Calculated properties

[DFT-PBEsol] ZrMoTe4 (space group P-6m2): D(E) averaged from about 0.2 eV below to about 0.2 eV above EF = 0.336 states/eV per atom
[DFT (r2SCAN)] ZrTiSi2 (space group Pmc21): D(E) averaged from about 0.2 eV below to about 0.2 eV above EF = 0.257 states/eV per atom
[PBE+D3(BJ)] TaWSe4 (space group P-6m2): D(E) averaged from about 0.2 eV below to about 0.2 eV above EF = 0.415 states/eV per atom
[DFT (LDA)] MnIn2TiO6 (space group P-6m2), -2% uniaxial strain along [11-20] (remark: doubtful: the average over energy may be far from the value at the Fermi level itself, and can even change the other way): D(E) averaged from about 0.2 eV below to about 0.2 eV above EF = 0.345 states/eV per atom, spin polarization near the Fermi level = -16.39 %